DFT results

the reaction Ru(dmbd)(CO)3* → Ru(dmbd)(CO)2* + CO* on Ru(0001) precovered with 7.5 NH per nm², 1.59 nm² cell, dmbd: 2,3-dimethylbutadiene by optB88-vdW//rev-vdW-DF2 (remark: the same calculation in rev-vdW-DF2 missed its lab check on clean surfaces' barriers; a ligand is bound by another atom than usual; the layer has a lower arrangement that the search missed) -> activation barrier from the adsorbed reactant 0.15 eV
aqueous conversion of [Cu(C8H4O4)(H2O)2]⁻ (T-shaped, singlet, ligand bound by 1 carboxyl O) to [Cu(C8H4O4)(H2O)3]⁻ (tetrahedral, singlet, ligand bound by 1 carboxyl O), balanced by liquid water; ligand, in any protonation state: phthalate by PBE0-D3(BJ)/SMD//B3LYP-D4 with no outer waters (remark: not checked against measurements) -> standard Gibbs energy change at 25 °C 4.6 kJ/mol
gas-phase abstraction reaction of IrH(CO)4 with NH2 to give Ir(CO)4 and NH3 by transition-state theory with Eckart tunneling on r2SCAN-D4//ωB97X-D3(BJ) (remark: not checked against measurements; overstated, as the saddle lies below the reactants; strong spin-orbit coupling is left out) -> log10 of the rate constant in cm³ molecule⁻¹ s⁻¹ (100 °C, high-pressure limit) -11.6, log10 of the rate constant in cm³ molecule⁻¹ s⁻¹ (200 °C, high-pressure limit) -11.8, log10 of the rate constant in cm³ molecule⁻¹ s⁻¹ (300 °C, high-pressure limit) -11.9, log10 of the rate constant in cm³ molecule⁻¹ s⁻¹ (400 °C, high-pressure limit) -12.0
m-HfO2(001) on a-SiO2, Si atom (bonded to 1 H at 1.46 Å and 3 O at 1.60 to 1.64 Å; bonded to the added H; 1.8 Å into the amorphous SiO2 from the interface) at interstitial H (charge -1; 3.1 Å into the amorphous SiO2 from the interface) in a stack by HSE06 (remark: one small model of the interface) -> intrinsic-atomic-orbital (IAO) charge of Si (ground state) 1.53 e
an extra Nb atom in amorphous Ta50N32O18, relaxed from the largest voids, mean over sites by r2SCAN (remark: not checked against measurements; a learned potential made the glass; the glass settled further at some sites) -> solution energy (against bulk Nb) 0.43 eV
Cu (space group Fm-3m), adsorbed atomic I on the (111) surface, unreconstructed, with the B step (close-packed, with a triangular microfacet), on the vicinal (332) surface with terraces 11.7 Å wide, one I per 7.6 Å of step, with I in the terrace's middle, in an fcc hollow, bonded to 3 Cu of the terrace by PBEsol -> height above the unrelaxed terrace 2.14 Å, shortest I-Cu distance 2.61 Å
monoclinic HfO2 (space group P21/c), In on Hf's site next to N on O's site, charge +3, spin 1/2, on the O site with 3 Hf at a mean 2.08 Å, about C1 symmetry, nucleus: N with 2 O at 1.34 to 1.37 Å and 2 Hf at 2.43 to 2.58 Å, part of the defect and with the most spin by r2SCAN on HSE06 geometries (remark: in a test radical the isotropic part was over 25% off the all-electron value) -> isotropic ¹⁴N hyperfine coupling a 58.1 MHz, axial ¹⁴N hyperfine coupling b (A∥ = a + 2b) 40.9 MHz
otherwise uncovered (110) surface of InP, reaction CH3* + H* → CH4(g) (recombinative desorption) at two bonded surface atoms (In-CH3 and P-H), 1.47 nm² cell by ωB97M-V//r2SCAN+rVV10 (remark: r2SCAN+rVV10 missed its lab check on barriers; a higher saddle may lie on the way) -> activation barrier 2.06 eV, reverse barrier (from the adsorbed products) 2.31 eV
In-Ga-Zn oxide (amorphous, 10:1:1 metal atomic ratio), In atom (bonded to 5 O; 3.89 Å from the defect) at interstitial H (charge -1; as H on metal; nearest metals Zn at 1.9 Å, Ga at 2.0 Å, In at 2.1 Å, In at 3.1 Å and In at 3.1 Å) by LAK on r2SCAN geometries (remark: such values missed their lab check, which had only other elements; a learned potential made the glass; usually not the lowest form at this charge) -> quadrupole coupling C_Q of ¹¹⁵In -151 MHz
oxidation of the SiGe model compound SiH(GeH3)(OH)–H at the Si–H bond with HO2⁻ in aqueous solution, 3 further explicit waters, etchant at 1 mol/L, multistep oxidation by ωB97M-V/SMD//B3LYP-D4 (remark: this method missed its lab check) -> Gibbs energy of the reactant complex relative to the separated reactants (25 °C) -11.1 kJ/mol, Gibbs energy of the first transition state relative to the separated reactants (Si-O forms, 25 °C) 21.4 kJ/mol, Gibbs energy of the intermediate relative to the separated reactants (adduct, 25 °C) -8.8 kJ/mol, Gibbs energy of the product complex relative to the separated reactants (25 °C) -446.5 kJ/mol
an interstitial O2 molecule in amorphous Ga-Zn oxide (Ga:Zn = 1:2) by HSE06 (remark: a learned potential made the glass; not checked against measurements; it may sooner change its charge at most sites; a lower hop is often missed; one hop doesn't show how mobile it is; the sites that gave a value needn't be typical) -> standard deviation over sites beside voids of the lowest single-hop barrier (charge 0, O2 moves to another place) 0.69 eV
a bilayer of WSiGeN4 (N-Ge-N-W-N-Si-N from the bottom) on MoSi2N4 in AbBcBbA BaAcAaB stacking, sites lettered from the bottom, anions in capitals, strained to a common lattice by optB86b-vdW (remark: not checked against measurements) -> valence band maximum relative to the vacuum above -4.827 eV, conduction band minimum relative to the vacuum above -3.351 eV
bare AlN(10-10), ordered monolayer of the carboxylic acid C7HF5O2 (R-COOH → RCOO* + H*, R = pentafluorophenyl, H* on a surface anion), 3.24 molecules per nm², 2 per cell by BEEF-vdW on rev-vdW-DF2 geometries (remark: not checked against measurements) -> reaction energy per molecule (from the uncoated surface and the gas, negative if favourable) -4.79 eV
tetragonal SrTiO3, Mn replacing Ti, charge 0, spin 3/2, about C1 symmetry, nucleus: Ti with 6 O at 1.87 to 2.04 Å, 3.87 Å from the atom with the most spin, mean of 3 alike by HSE06 (remark: hardly checked against measurements for such a metal; some of the distortion may be the host's own; its structure isn't quite that of the measured centre) -> principal ⁴⁷Ti hyperfine value (smallest in size) 0.86 MHz, principal ⁴⁷Ti hyperfine value (middle in size) 0.87 MHz, principal ⁴⁷Ti hyperfine value (largest in size) 1.00 MHz, core-polarization part of the isotropic ⁴⁷Ti hyperfine coupling 0.01 MHz
α-quartz SiO2, Ge–S complex (Ge_Si–S_O), charge -1, spin 1/2, about C1 symmetry, nucleus: S with 1 Si at 2.03 Å and 1 Ge at 2.39 Å, part of the defect, 2.39 Å from the atom with the most spin by PBEsol on HSE06 geometries (remark: a lower, rearranged state exists; the isotropic part lacks core polarization) -> isotropic ³³S hyperfine coupling a 46.2 MHz, axial ³³S hyperfine coupling b (A∥ = a + 2b) 31.5 MHz
Al(CH3)2 adsorbed on the mixed aluminum/iridium-terminated (110) face of IrAl already covered with 9.8 fluorine atoms per square nanometer, 1.02 nm² cell by optB88-vdW//rev-vdW-DF2 (remark: the same calculation in rev-vdW-DF2 missed its lab check on clean surfaces; the surface itself rearranges; an adsorbed state may be short-lived; the layer has a lower arrangement that the search missed; the search may have missed a lower arrangement of the layer; may include a further rebuilding of the surface) -> formation energy (against Al(s), CH4(g) and H2(g)) -1.77 eV